LDA gives Ni5SnS2 in I4/mmm (remark: doubtful: it includes the strain energy of another functional's geometry) a formation energy of -0.35 eV/atom.

r²SCAN gives ordered Mg0.8Zn0.2Te in R-3m a formation energy of -0.81 eV/atom.

WC gives CaRhAs in P213 a formation energy of -0.82 eV/atom.

N12 predicts that SnMo3S7Te in P3m1 (remark: doubtful: it includes the strain energy of another functional's geometry) has a formation energy of -0.52 eV/atom.

GGA-PBEsol predicts that B2 lead selenide has a formation energy of -0.34 eV/atom. Experimentally, PbSe (Fm-3m) has a formation enthalpy of -102.9 kJ/mol (298 K).

MACE-MPA-0 (machine-learned potential) gives Ti3PtS8 in P-3m1 (remark: doubtful: it includes the strain energy of another functional's geometry) a formation energy of -1.03 eV/atom.

GGA-PBEsol predicts that MoZrN2 in P-6m2 has a formation energy of -1.07 eV/atom.

rVV10 predicts that Ti2MnFeIr2Al2 in P-4m2 has a formation energy of -0.73 eV/atom.

GGA-PBEsol gives ordered CsMgZn3As1.5P1.5 in Fmm2 (Fmm2 order with 47% unlike pairs) a formation energy of -0.38 eV/atom.

GGA-PBEsol predicts that W2MoGe2Si4 in Fmm2 has a formation energy of -0.34 eV/atom.

LDA predicts that Nb3MoRu2 in P4/mmm (remark: doubtful: it includes the strain energy of another functional's geometry) has a formation energy of -0.17 eV/atom.

r²SCAN gives Cs3MoO3Cl3 in R3 a formation energy of -2.12 eV/atom.

WC gives ordered Ta0.25Nb0.75P in Cm (remark: doubtful: it includes the strain energy of another functional's geometry) a formation energy of -1.08 eV/atom.

revTPSS gives ordered In0.4Al0.6As0.2Sb0.8 in R3m (remark: doubtful: it includes the strain energy of another functional's geometry) a formation energy of -0.10 eV/atom.

BEEF-vdW gives Ti4HfSiN2 in P-6m2 a formation energy of -1.02 eV/atom.

r²SCAN predicts that ScTiNb2Si2 in Ima2 has a formation energy of -0.63 eV/atom.

vdW-DF3-opt2 predicts that ZrIr in Pmma (remark: doubtful: it includes the strain energy of another functional's geometry) has a formation energy of -0.83 eV/atom.

TPSS gives MoTi2NbN4 in R3m (remark: doubtful: it includes the strain energy of another functional's geometry) a formation energy of -1.16 eV/atom.

LDA predicts that ordered Hg0.6Zn0.4Se in R3m (remark: doubtful: it includes the strain energy of another functional's geometry) has a formation energy of -0.31 eV/atom.

PET-OMAD-S (machine-learned potential) gives ordered Sn0.875Si0.125 in Cm a formation energy of 0.06 eV/atom.

HSE predicts that Ta4IrMg3 in Pmmm has a formation energy of 0.11 eV/atom.

r²SCAN predicts that Rb2LiAlH6 in Fm-3m has a formation energy of -0.33 eV/atom.

N12 gives ZrV3Co4Ge4 in Pm a formation energy of -0.59 eV/atom.

HSE predicts that Lu2Cu2SrPbTe6 in Amm2 has a formation energy of -1.11 eV/atom.

HSE06+D3(BJ) predicts that 1T-titanium disulfide (remark: doubtful: it includes the strain energy of another functional's geometry) has a formation energy of -1.55 eV/atom. Measurements on it find a formation enthalpy of -407.1 kJ/mol (hexagonal, 298 K).

GGA-PBEsol gives BeHgSiSe4 in I-4 a formation energy of -0.45 eV/atom.

HSE predicts that Ti3IrPt2Si3 in P3m1 (remark: doubtful: it includes the strain energy of another functional's geometry) has a formation energy of -0.68 eV/atom.

SOGGA predicts that YHfIr2 in P4/mmm has a formation energy of -0.82 eV/atom.

HSE predicts that AgAl3P2Se2 in P-4m2 has a formation energy of -0.73 eV/atom.

HSE gives CoAg2Sb8 in P-1 (remark: doubtful: it includes the strain energy of another functional's geometry) a formation energy of 0.13 eV/atom.

PET-OMAD-S (machine-learned potential) gives Zn8Si in I4/mmm a formation energy of 0.07 eV/atom.

PET-OMat-S (machine-learned potential) gives Au2GeSe3 in Imm2 a formation energy of -0.07 eV/atom.